Simulation summary

According to ωB97M-V with measured sublimation enthalpies and rev-vdW-DF2's formation energy of the solid, the reaction Ti(C6H6)2(g) + 3 Al(CH3)3(g) → Al3Ti(s) + 7/2 C6H6(g) + 9 H2(g) (remark: this method missed its lab check) has a ΔH_rxn(298 K) of 1.34 eV. According to optB88-vdW//r2SCAN+rVV10, the reaction BuSH → SBu* + H* (by S-H scission, opening one of the surface's Si-O bonds; BuSH = butanethiol) on amorphous SiO2 with 4.1×10¹⁴ OH/cm² (1.45 nm² cell) (remark: not checked against measurements; one patch of a glass that a learned potential made; the slab has a lower form) has a reaction energy with the products still adsorbed, referenced to the separated reactants of -0.44 eV. According to transition-state theory with Eckart tunneling on ωB97M-V//ωB97X-D3(BJ), the gas-phase addition reaction of MoO2Cl2 with SiH4 giving Mo(SiH3O)(OH)Cl2 (remark: not checked against measurements; needs a change of spin, so may be far slower; may be far slower at low pressure; a path in another spin may be far faster) has a log10 of the singlet-channel high-pressure limiting rate coefficient in cm³ molecule⁻¹ s⁻¹ at 100 °C of -38.2, a log10 of the singlet-channel high-pressure limiting rate coefficient in cm³ molecule⁻¹ s⁻¹ at 200 °C of -33.2, a log10 of the singlet-channel high-pressure limiting rate coefficient in cm³ molecule⁻¹ s⁻¹ at 300 °C of -29.7 and a log10 of the singlet-channel high-pressure limiting rate coefficient in cm³ molecule⁻¹ s⁻¹ at 400 °C of -27.3. At the RPBE level, the fcc Rh(111) / 6 atomic planes of Ta-terminated anti-CdI2-type Ta2N(0001) / fcc Rh(111) junction (listed from the bottom up, matched at 4:3:4 surface cells, strained by up to 0.6%, each crystal's close-packed rows turned from the last one's by 30° then 30°, the two leads aligned) (remark: the same calculation in r2SCAN missed its lab check; an idealized interface) shows a work of adhesion Wad of the interface between Ta2N and the top Rh layer of 4.95 J m⁻². According to r2SCAN+rVV10, the reaction SiH2Cl* + H* → SiH2* + HCl(g) (elimination from an adsorbed fragment; the group's Cl leaves with the other site's H, and its Si atom bonds to that site) at two neighbouring rebonded atoms at a step's foot (Si-SiH2Cl and Si-H) on otherwise H-passivated Si(001)-2×1 surface with rebonded SB steps (4.73 nm² cell) has a zero-point energy correction to the activation energy of -0.12 eV and a zero-point correction to ΔE_rxn, to the separated products of -0.08 eV. According to r2SCAN, InP (F-43m) with Be replacing 3.12% of the In atoms (6.1×10²⁰ cm⁻³) (periodic array of neutral dopants, at the undoped r2SCAN+rVV10 lattice, site symmetry -43m) (remark: not checked against measurements) has an average bond length around Be of 2.261 Å, a magnitude of the Be off-centring from the lattice site of 0.00 Å and an avg. NN bond length of the replaced host atom (undoped) of 2.549 Å. At the r2SCAN level, the B–Mg complex (B_Ga–Mg_Ga) in wurtzite GaN (charge -1, C1 symmetry, local vibrational mode: the 4th highest of 8, in a phonon gap) (remark: its lab check passed, but had no case like this) shows a harmonic frequency ω of 524 1/cm. According to a collision-limit estimate on ωB97M-V//PBE0-D3(BJ) with Lindemann falloff, the gas-phase reaction Zn(iPr-amd)(C2H5) → Zn(C2H5) + iPr-amd (iPr-amd: N,N'-diisopropylacetamidinate) (remark: not checked against measurements) has a lg(k_upper / s⁻¹) at 300 °C, 100 Pa of N2 of -12.7. According to r2SCAN, an interstitial C atom in Pt (space group #225) (most stable site, C next to 4 Pt) (remark: run without spin, though r2SCAN would give the crystal moments) has a Bader charge on C of -0.21 e and a carbon atomic volume V from Bader partitioning of 6.5 Å3. At the rev-vdW-DF2 level, the cyclic adsorbate cyclo[CH(CH3)CH2CH2CH2CH2] on a Ru(0001) slab (remark: this method missed its lab check) shows an Ead (negative = bound) of -0.77 eV and an E_form using CH4 gas and H2 gas as references of 3.23 eV. At the LAK on r2SCAN geometries level, an O atom (bonded to 1 Ga and 3 Zn; 3.11 Å from the defect) at interstitial H (charge -1; as a hydroxyl; nearest metals Ga at 2.4 Å, Zn at 2.4 Å, Zn at 2.7 Å, Zn at 3.1 Å and Zn at 3.2 Å) in amorphous Ga-Zn mixed oxide with a molar Ga-to-Zn ratio of 1:1 (remark: such values missed their lab check; a learned potential made the glass; metals trap two of the electrons, and in HSE06 such forms are almost never as stable as charge +1; includes a lasting rearrangement of the glass) shows a ¹⁷O quadrupole coupling C_Q (eQV_zz/h) of -1.71 MHz. At the scalar-relativistic PBE0 level, a two-atom system of uncharged He and Ir in free space (lowest electronic state found, relative to the separate atoms) (remark: not checked against measurements) shows an E_int at R = 0.35 Å of 694.6 eV, an E_int at R = 0.4 Å of 489.6 eV, an E_int at R = 0.45 Å of 351.1 eV and an E_int at R = 0.5 Å of 255.6 eV. At the r2SCAN+rVV10 level, the band of the Co-S stretch of S bonded to C and three Co (mixed with the motion of the slab's own bonds; one mode per cell) at the reacting site after the step EtSH → SEt* + H* (EtSH dissociates at a bond to H) on bare Co(0001) (0.8 nm² cell) (remark: such values missed their lab check in r2SCAN+rVV10; the product may have lower forms) shows a harmonic frequency ω of 327 1/cm and a harmonic wavenumber with deuterium substituted for hydrogen of 320 1/cm. At the r2SCAN level, Cu at the Sc position in bixbyite Sc2O3 (on the 8a site with 6 O neighbours at a mean 2.12 Å) (remark: the spin is unsure) shows a Cu local moment for q = 0 (PAW sphere) of 0.94 μ_B and a Cu local moment for q = -1 (PAW sphere) of 0.67 μ_B. At the PBEsol level, atomic chlorine adsorbed on the (111) surface of Cu (space group #225) (unreconstructed, with the A step (close-packed, with a square microfacet), on the vicinal (557) surface with terraces 12.4 Å wide, one Cl per 7.6 Å of step) (remark: not checked against measurements) shows a step binding energy (most stable step site vs. most stable terrace site, positive if the step is favored) of 0.31 eV, a shift in step-edge energy per unit length for terrace-to-step transfer of chlorine of -40 meV/Å, a log10 enrichment factor of the preferred step site over the preferred terrace site from dilute-limit Boltzmann statistics at 25 °C of 5.2, a log10 enrichment factor of the preferred step site over the preferred terrace site from dilute-limit Boltzmann statistics at 200 °C of 3.3 and a log10 enrichment factor of the preferred step site over the preferred terrace site from dilute-limit Boltzmann statistics at 400 °C of 2.3. At the r2SCAN level, a Zn atom (bonded to 4 O; 3.70 Å from the defect) at an O vacancy (charge 0; the missing O was bonded to 3 In and 1 Zn; nearest metals In at 1.2 Å, Zn at 2.1 Å, In at 2.3 Å, In at 3.1 Å and In at 3.2 Å) in amorphous In-Zn mixed oxide with a molar In-to-Zn ratio of 1:2 (remark: such values missed their lab check; a learned potential made the glass; the structure isn't a minimum in HSE06) shows a ⁶⁷Zn quadrupole coupling constant (C_Q) of 29.0 MHz and an EFG asymmetry parameter η of 0.68. At the transition-state theory on r2SCAN+rVV10 level, the reaction MoO2Cl2 → MoO2Cl* + Cl* at a full inhibitor layer of ethanol (bound by EtOH → C2H5O* + ½ H2; 5.9 per nm²) on clean Mo(110) (1.54 nm² cell, gas at 10 Pa) (remark: not checked against measurements; from a constrained structure, not a true saddle; the inhibitors move aside, over an unknown barrier; the top may be a constrained point on the way into the layer; with estimated vibrations) shows a lg(k_rev/s⁻¹), T = 400 °C of -3.7 and a log10 of the reaction probability per impingement at T = 400 °C of 0.0. According to rev-vdW-DF2//r2SCAN+rVV10, HCHO on beta-Si3N4 (0001) having 6.0 NH2/nm² plus 6.0 NH/nm² (coverage 0.67 per nm², intact) (remark: not checked against measurements; at best metastable, as a reacted form is lower in r2SCAN+rVV10) has an energy of adsorption, negative when adsorption is favorable of -0.32 eV. According to r2SCAN, an O atom (bonded to 3 In and 1 Zn; 3.00 Å from the defect) at interstitial H (charge -1; as a hydroxyl; nearest metals In at 2.5 Å, In at 2.5 Å, In at 2.8 Å, Zn at 2.8 Å and In at 3.0 Å) in amorphous InGaZnO4 (cooled at 270 K/ps) (remark: not checked against measurements; a learned potential made the glass; metals trap two of the electrons, and in HSE06 such forms are almost never as stable as charge +1; without the cell's charged background, about 0.2 eV higher per unit of positive charge; with the core hole its sign may differ) has an initial-state O 1s core-level binding energy shift relative to the O average in the defect-free film of -0.01 eV and a ΔEB(O 1s, initial state) with respect to the same site in the defect-free cell of -0.66 eV. According to vdW-DF2, CH4 adsorbed on the clean RuAl(110) surface (coverage 1.00 per nm², intact) (remark: the same calculation in r2SCAN+rVV10 missed its lab check) has an energy of adsorption, negative when adsorption is favorable of -0.15 eV. At the scalar-relativistic PBE0 level, a single gas-phase pair of neutral Sr atoms (lowest electronic state found, relative to the separate atoms) (remark: not checked against measurements) shows an E_int at R = 2.2 Å of 4.908 eV, an E_int at R = 2.4 Å of 3.255 eV, an E_int at R = 2.6 Å of 2.338 eV, an E_int at R = 2.8 Å of 1.795 eV, an E_int at R = 3 Å of 1.258 eV and an E_int at R = 3.25 Å of 0.816 eV. At the ωB97M-V//ωB97X-D3(BJ) level, the gas-phase reaction Si(CH3)3(N(CH3)2) + cyclo[OSiH2OSiH2] → Si(CH3)3(OSiH2OSiH2N(CH3)2) (second reactant: a molecular model of a siloxane ring of two Si; surface modeled: silica) shows an Eckart tunneling correction factor for the highest transition state at 100 °C of 1, an Eckart tunneling correction factor for the highest transition state at 200 °C of 1, an Eckart tunneling correction factor for the highest transition state at 300 °C of 1 and an Eckart tunneling correction factor for the highest transition state at 400 °C of 1. According to r2SCAN + Boltzmann transport, Cu3Al (space group Pmmn) (with the a axis shorter than b) (remark: this method missed its lab check) has an a-axis phonon-limited resistivity at 673 K of 8.32 μΩ-cm, a ρb(673 K), phonon-limited of 12.4 μΩ-cm, a c-axis phonon-limited resistivity at 673 K of 12.4 μΩ-cm and a direction-averaged phonon-limited resistivity at 673 K of 10.7 μΩ-cm. According to PBEsol on r2SCAN geometries, slip by 1/2[1-10] on the (111) plane in ZnTe (space group #216) (in the shuffle set) (remark: not checked against measurements) has an unstable stacking energy, atoms relaxed laterally as well as along the fault normal of 632 mJ/m².